Simulation summary

When gaseous W(CO)2(PH3) (name: dicarbonyl(phosphine)tungsten) is calculated with ωB97M-V//ωB97X-D3(BJ) (remark: a ground state's spin is unsure), the cation energy change on optimisation from the neutral molecule's geometry is -0.29 eV.

We ran ωB97M-V//ωB97X-D3(BJ) on gaseous RhCp(CO)(py) (name: carbonyl(cyclopentadienyl)(pyridine)rhodium) and found that its cation energy change on optimisation from the neutral molecule's geometry is -0.28 eV and its energy of the optimised anion relative to the vertically formed anion is -0.17 eV.

When gaseous MoO(OMe)2 (name: dimethoxooxomolybdenum) is calculated with ωB97M-V//ωB97X-D3(BJ) (remark: a ground state's spin is unsure), the cation energy change on optimisation from the neutral molecule's geometry is -0.15 eV and the energy of the optimised anion relative to the vertically formed anion is -0.66 eV.

When gaseous GeCl2Br (name: bromodichlorogermyl radical) is calculated with ωB97M-V//ωB97X-D3(BJ), the cation energy change on optimisation from the neutral molecule's geometry is -1.12 eV and the energy of the optimised anion relative to the vertically formed anion is -0.91 eV.

We ran ωB97M-V//ωB97X-D3(BJ) on gaseous Ga(SMe)3 (name: tris(methanethiolato)gallium) and found that its cation energy change on optimisation from the neutral molecule's geometry is -0.30 eV.

We ran ωB97M-V//ωB97X-D3(BJ) on gaseous RuI2(CO) (name: carbonyldiiodoruthenium) (remark: a ground state's spin is unsure) and found that its cation energy change on optimisation from the neutral molecule's geometry is -0.19 eV.

When gaseous InMe(Me-amd) (name: (N,N'-dimethylacetamidinato)(methyl)indium) is calculated with ωB97M-V//ωB97X-D3(BJ), the cation energy change on optimisation from the neutral molecule's geometry is -1.16 eV and the energy of the optimised anion relative to the vertically formed anion is -0.49 eV.

When gaseous SnF4(C2H4) (name: (ethylene)tetrafluorotin) is calculated with ωB97M-V//ωB97X-D3(BJ), the E_cation(relaxed, weakly bound fragments) − E_cation(neutral geometry) is -1.57 eV and the energy of the optimised anion relative to the vertically formed anion is -1.15 eV.

We ran ωB97M-V//ωB97X-D3(BJ) on gaseous CH3 (name: methyl radical) and found that its cation energy change on optimisation from the neutral molecule's geometry is 0.00 eV.

We ran ωB97M-V//ωB97X-D3(BJ) on gaseous COI2 (name: diiodooxocarbon) and found that its cation energy change on optimisation from the neutral molecule's geometry is -0.29 eV and its energy of the optimised anion relative to the vertically formed anion is -1.44 eV.

We ran ωB97M-V//ωB97X-D3(BJ) on gaseous Ga(OMe)3 (name: trimethoxogallium) and found that its energy change of the cation on relaxation from the neutral geometry (with rearrangement) is -1.29 eV.

When gaseous OsOF (name: fluorooxoosmium) is calculated with ωB97M-V//ωB97X-D3(BJ) (remark: a ground state's spin is unsure; spin-contaminated), the cation energy change on optimisation from the neutral molecule's geometry is -0.09 eV.

When gaseous Nb(OEt)3 (name: triethoxoniobium) is calculated with ωB97M-V//ωB97X-D3(BJ), the cation energy change on optimisation from the neutral molecule's geometry is -0.14 eV.

When gaseous ZnEtCl (name: chloro(ethyl)zinc) is calculated with ωB97M-V//ωB97X-D3(BJ), the cation energy change on optimisation from the neutral molecule's geometry is -0.61 eV.

When gaseous SO2Br2 (name: dibromodioxosulfur) is calculated with ωB97M-V//ωB97X-D3(BJ), the cation energy change on optimisation from the neutral molecule's geometry is -0.46 eV and the energy of the optimised anion relative to the vertically formed anion is -1.43 eV.

We ran ωB97M-V//ωB97X-D3(BJ) on gaseous VO2F (name: fluorodioxovanadium) and found that its cation energy change on optimisation from the neutral molecule's geometry is -0.47 eV and its energy of the optimised anion relative to the vertically formed anion is -0.33 eV.